Cu4Fe2O5 (space group I-42d); r2SCAN+U; mass density: 4.73 g/cm³; formation energy with respect to competing phases: 236 meV atom⁻¹
As5RuSi2Sn (space group Pbca, No. 61); r2SCAN+rVV10; volume: 21.0 A^3/atom
perovskite LaO3Rh; DFT (r2SCAN); mass density: 7.68 g/cm³; formation energy with respect to competing phases: -70 meV atom⁻¹; atomisation energy per atom: 5.96 eV/atom; vs experiment: density = 7.866 g/cm³ (perovskite, from unit-cell volume)
CoGaAl2 (space group P-3m1), no spin; DFT (r2SCAN); volume: 13.8 A^3/atom
BIrY (space group Pbca, No. 61); DFT (r2SCAN); total magnetic moment per atom: 0.00 μB/atom
NiHf2O5 (space group P-1); r2SCAN+U; mass density: 9.36 g/cm³; formation energy with respect to competing phases: 50 meV atom⁻¹
AlGeK (space group Pnma, No. 62); HSEsol; calculated band gap Eg: 0.42 eV
Cr2NiIn (space group P21/m); DFT (r2SCAN); formation energy: -0.05 eV/atom